formula & space group & theory & result \\
\hline
ordered PbSe0.5Te0.5 & Pmmn & SevenNet-l3i5 (machine-learned potential) & energy of formation -0.46 eV per atom \\
Ca-Ni-Zn-Al compound CaNi3ZnAl & P2/m & PBEsol+DMFT & largest lasting moment of a d shell in the paramagnet 0.087 μB; largest instantaneous moment of a d shell 0.964 μB; mass enhancement of the quasiparticles 1.288 \\